Simulation summary

An O atom (bonded to 2 In and 2 Zn; 2.74 Å from the defect) at an O vacancy holding two H (charge 0; as two H on metals; the missing O was bonded to 3 In and 1 Ga; nearest metals Ga at 1.7 Å, In at 2.1 Å, In at 2.3 Å, In at 2.6 Å and Zn at 3.4 Å) in InGaZnO4 in the amorphous phase was studied in HSE06 on r²SCAN geometries (remark: such values missed their lab check; a learned potential made the glass), where its ¹⁷O quadrupolar coupling constant C_Q equals 3.64 MHz.